## TlH2PO4 [P21/c]
r2SCAN meta-GGA results
mean Bader charge (Tl): 0.86 e
mean Bader charge (H): 0.67 e
mean Bader charge (P): 3.87 e
mean Bader charge (O): -1.52 e

## cubic B4 Cu1 Pd12 [Im$\bar{3}$]
r2SCAN meta-GGA results
mean Bader charge (Pd): -0.12 e
mean Bader charge (Cu): 0.32 e
mean Bader charge (B): 0.29 e

## Ag3CrF7 [Cmmm]
r2SCAN+U results
mean Bader charge (Ag): 0.98 e
mean Bader charge (Cr): 2.08 e
mean Bader charge (F): -0.72 e

## monoclinic B4 Ge1 O9 Rb2 [P2$_{1}$]
r2SCAN meta-GGA results
mean Bader charge (Rb): 0.90 e
mean Bader charge (Ge): 2.52 e
mean Bader charge (B): 2.42 e
mean Bader charge (O): -1.56 e

## hexagonal Al1 C2 Hf4 Zn1 [P$\bar{6}$m2]
r2SCAN meta-GGA results
mean Bader charge (Hf): 1.61 e
mean Bader charge (Zn): -1.03 e
mean Bader charge (Al): -0.90 e
mean Bader charge (C): -2.25 e

## monoclinic Be2 Mn3 Si4 [C2/c]
r2SCAN meta-GGA results
mean Bader charge (Mn): -0.48 e
mean Bader charge (Be): 1.46 e
mean Bader charge (Si): -0.37 e

## triclinic C$_{14}$H$_{10}$N$_{4}$O$_{6}$S [P$\bar{1}$]
r2SCAN+rVV10 results
mean Bader charge (C): 0.15 e
mean Bader charge (H): 0.11 e
mean Bader charge (O): -0.52 e
mean Bader charge (N): -0.09 e
mean Bader charge (S): 0.21 e

## Nb3Rh2Pd [P4/mmm]
r2SCAN meta-GGA results
mean Bader charge (Nb): 0.99 e
mean Bader charge (Rh): -1.02 e
mean Bader charge (Pd): -0.91 e

## Sc2Hf2C3 [C2/m]
r2SCAN meta-GGA results
mean Bader charge (Sc): 1.61 e
mean Bader charge (Hf): 1.65 e
mean Bader charge (C): -2.18 e

## BaAtCl [Pnma]
r2SCAN+rVV10 results
mean Bader charge (Ba): 1.54 e
mean Bader charge (At): -0.71 e
mean Bader charge (Cl): -0.84 e

## orthorhombic Cr2 Ga6 Zr3 [Pmmn]
r2SCAN meta-GGA results
mean Bader charge (Zr): 1.33 e
mean Bader charge (Cr): 0.32 e
mean Bader charge (Ga): -0.77 e

## triclinic Cl8 Cr1 Tl2 U1 [P$\bar{1}$]
r2SCAN+U+rVV10 results
mean Bader charge (Tl): 0.78 e
mean Bader charge (Cr): 1.38 e
mean Bader charge (U): 2.40 e
mean Bader charge (Cl): -0.67 e

## monoclinic F6 Sn2 V1 [C2/c]
r2SCAN+U results
mean Bader charge (Sn): 1.60 e
mean Bader charge (V): 1.64 e
mean Bader charge (F): -0.81 e

## tetragonal La3 Zn2 [P4/mmm]
r2SCAN meta-GGA results
mean Bader charge (La): 0.77 e
mean Bader charge (Zn): -1.15 e

## orthorhombic Mg6 Ni5 [Immm]
r2SCAN meta-GGA results
mean Bader charge (Mg): 1.52 e
mean Bader charge (Ni): -1.82 e

## triclinic C$_{16}$H$_{12}$BF$_{4}$FeNO$_{2}$ [P$\bar{1}$]
r2SCAN+rVV10 results
mean Bader charge (F): -0.87 e

## tetragonal Ag1 O1 Sc2 Zr1 [P4/mmm]
r2SCAN meta-GGA results
mean Bader charge (Sc): 1.41 e
mean Bader charge (Zr): 1.19 e
mean Bader charge (Ag): -2.41 e
mean Bader charge (O): -1.61 e

## rhombohedral Ag6 F12 Mn1 [R$\bar{3}$]
r2SCAN+U results
mean Bader charge (Ag): 0.99 e
mean Bader charge (Mn): 2.23 e
mean Bader charge (F): -0.68 e

## BaCaRh4 [F-43m]
r2SCAN meta-GGA results
mean Bader charge (Ba): 1.07 e
mean Bader charge (Ca): 1.36 e
mean Bader charge (Rh): -0.61 e

## tetragonal Au1 Hf1 In2 [P4/mmm]
r2SCAN meta-GGA results
mean Bader charge (Hf): 1.39 e
mean Bader charge (Au): -1.21 e
mean Bader charge (In): -0.09 e

## HfTi2NiCu2Al3 [Amm2]
r2SCAN meta-GGA results
mean Bader charge (Hf): 1.48 e
mean Bader charge (Ti): 1.36 e
mean Bader charge (Ni): -3.24 e
mean Bader charge (Cu): -2.38 e
mean Bader charge (Al): 1.27 e

## monoclinic C$_{7}$H$_{4}$O$_{6}$Ru [P2$_{1}$/c]
r2SCAN+rVV10 results
mean Bader charge (Ru): 0.87 e
mean Bader charge (H): 0.22 e
mean Bader charge (C): 0.78 e
mean Bader charge (O): -1.20 e

## monoclinic Ba1 Fe1 Mn2 O9 Si2 [C2]
r2SCAN+U results
mean Bader charge (Ba): 1.66 e
mean Bader charge (Mn): 1.70 e
mean Bader charge (Fe): 1.92 e
mean Bader charge (Si): 3.32 e
mean Bader charge (O): -1.51 e

## tetragonal Bi2 In1 Pd7 [I4/mmm]
r2SCAN meta-GGA results
mean Bader charge (Pd): -0.28 e
mean Bader charge (In): 0.85 e
mean Bader charge (Bi): 0.54 e